Relaxed structures from a DFT study of cleavage through a sheet of F on N sites in the (100) plane of TiN (Fm-3m); 2.79 F per nm² or 1 per 4 primitive cells of the plane, neutral cell, cut between atomic planes 2.12 Å apart, with Ti and N outermost on both sides

They can include metastable forms, forms that only their symmetry keeps from distorting, and reference structures, such as a clean host or a free molecule. Many lattices were held, and may come from another functional. Learned potentials proposed many of the starting structures, and made any amorphous part.

A slab (1 F, 23 N and 24 Ti atoms), relaxed in r2SCAN with the first 16 atoms held:
48
Lattice="5.9841 0 0 0 5.9841 0 0 0 23.1" pbc="T T F"
Ti 0 0 10.481
Ti 2.992 0 10.481
N 1.496 1.496 10.481
N 4.488 1.496 10.481
Ti 0 2.992 10.481
Ti 2.992 2.992 10.481
N 1.496 4.488 10.481
N 4.488 4.488 10.481
N 0 0 12.597
N 2.992 0 12.597
Ti 1.496 1.496 12.597
Ti 4.488 1.496 12.597
N 0 2.992 12.597
N 2.992 2.992 12.597
Ti 1.496 4.488 12.597
Ti 4.488 4.488 12.597
N 1.496 1.496 6.206
N 4.489 1.496 6.206
N 1.496 4.487 6.206
N 4.489 4.487 6.206
Ti 0 0 6.378
Ti 2.992 0 6.377
Ti 0 2.992 6.378
Ti 2.992 2.992 6.378
N 0 0 8.364
N 2.992 0 8.361
Ti 1.498 1.494 8.385
Ti 4.486 1.493 8.385
N 0 2.992 8.362
N 2.992 2.992 8.364
Ti 1.498 4.49 8.385
Ti 4.486 4.49 8.385
Ti 0.001 2.992 14.605
Ti 0.001 0 14.708
N 1.497 1.496 14.723
N 4.488 1.495 14.723
Ti 2.992 2.993 14.708
N 1.496 4.488 14.724
N 4.489 4.488 14.723
Ti 2.992 5.983 14.656
Ti 1.545 1.449 16.718
Ti 4.439 1.447 16.716
Ti 1.543 4.535 16.72
Ti 4.442 4.537 16.718
N 2.992 -0.001 16.844
N 0 0.003 16.927
N 2.996 2.992 16.927
F 0.02 3.012 17.748

A periodic cell of the crystal with a sheet of the guest (Ti24N23F), relaxed in r2SCAN:
{"group": "P4/mmm", "cell": {"a": 5.984, "c": 12.771}, "sites": [["F", "1b", 0, 0, 0.5], ["N", "1d", 0.5, 0.5, 0.5], ["N", "2e", 0, 0.5, 0.5], ["N", "2g", 0, 0, 0.1627], ["N", "2h", 0.5, 0.5, 0.1656], ["N", "4i", 0, 0.5, 0.1663], ["N", "4j", 0.251, 0.251, 0], ["N", "8r", 0.2468, 0.2468, 0.3344], ["Ti", "1a", 0, 0, 0], ["Ti", "1c", 0.5, 0.5, 0], ["Ti", "2f", 0, 0.5, 0], ["Ti", "2g", 0, 0, 0.3166], ["Ti", "2h", 0.5, 0.5, 0.3316], ["Ti", "4i", 0, 0.5, 0.3337], ["Ti", "4k", 0.2692, 0.2692, 0.5], ["Ti", "8r", 0.2509, 0.2509, 0.1664]]}
